- In$_4$GaP$_4$As (space group Imm2), (010) slab, d$_{slab}$ = 4.1 Å: DFT-PBEsol CBM depth below vacuum 4.0 eV
- CoAuCuSn$_3$ (space group P$\bar{3}$m1), (10$\bar{1}$0) slab, d$_{slab}$ = 7.0 Å: r2SCAN+rVV10 work function φ 4.4 eV
- L12 CrCo3 (space group Pm-3m): DFT (r2SCAN) (remark: doubtful: the cells may be in different spin or electronic states, so their differences needn't come from the stated change) magnetization M 1.4 μ_B/atom
- TaSn$_2$S$_4$Se$_2$ (space group P$\bar{3}$m1), lead substitutional on tin (Pb$_{Sn}$), 1 out of 8: rVV10 near-Fermi-level density of states (DOS, window half-width ≈ 0.4 eV) 0.341 states/eV per atom
- CaPtAuAl$_2$ (space group P4/nmm), neutral nitrogen interstitial (N$_{i}$), 30 atoms per supercell: hybrid DFT (HSE06) near-Fermi-level density of states (DOS, window half-width ≈ 0.4 eV) 0.372 states/eV per atom
- YNiZn3 (space group P21/m): DFT-PBEsol (remark: without LO-TO splitting) highest optical phonon frequency at Γ 258 cm⁻¹
- VIr$_2$Al$_8$ (space group Immm), (001) slab, d$_{slab}$ = 11.1 Å: hybrid DFT (HSE06) (remark: doubtful: it includes the strain energy of another functional's geometry) surface energy σ 2.2 J/m2
- B$_3$P$_2$As (space group P3m1), (11$\bar{2}$0) slab, d$_{slab}$ = 9.8 Å: SCAN+rVV10 (remark: doubtful: it includes the strain energy of another functional's geometry) surface energy σ 2.0 J/m2
- Pd$_2$ZnIn (space group P4/mmm), magnesium substitutional on indium (Mg$_{In}$), 1 out of 8: r2SCAN+D3(BJ) (remark: doubtful: it includes the strain energy of another functional's geometry) energy of substitution -0.6 eV
- Ni$_7$Ge$_2$Si (space group I4/mmm): hybrid DFT (HSE06) (remark: doubtful: it includes the strain energy of another functional's geometry) formation energy per atom -0.3 eV per atom
- Ca2MgAu (space group P4/mmm), neutral Ca-on-Mg antisite, 32-atom cell, from the pure elements: DFT (LDA) (remark: doubtful: it includes the strain energy of another functional's geometry) E$_f$ 0.0 eV
- Ag$_2$SbF$_8$ (space group C2/m), (001) slab, d$_{slab}$ = 8.8 Å: DFT-PBEsol E$_{vac}$ − E$_{VBM}$ 7.2 eV
- Cs$_2$BaCd$_2$O$_4$ (space group C2/m), (010) slab, d$_{slab}$ = 7.9 Å: DFT (r2SCAN) CBM depth below vacuum 1.6 eV
- Sc$_2$Ni$_6$Si (space group P$\bar{3}$m1), (0001) slab, d$_{slab}$ = 15.9 Å: PET-OMat-S (machine-learned potential) surface energy σ 1.5 J/m2
- SrAgSi (space group P6$_3$/mmc), calcium substitutional on strontium (Ca$_{Sr}$), 1 out of 8: optB88-vdW near-Fermi-level density of states (DOS, window half-width ≈ 0.4 eV) 0.681 states/eV per atom
- KCaBrI$_2$ (space group P2$_1$/m), (010) slab, d$_{slab}$ = 9.1 Å: DFT (r2SCAN) CBM depth below vacuum 1.9 eV